First-principles data

PBE+D3(BJ) gives Si8C7Ge (Pm) (-0.5% biaxial strain in the (001) plane) a D(E) averaged from about 0.4 eV below to about 0.4 eV above EF of 0.090 states/eV per atom.
MACE-MPA-0+D3(BJ) (machine-learned potential) gives Cd5ZnO6 (P-3m1) (at 10 GPa) a V/N of 12 Å^3/atom.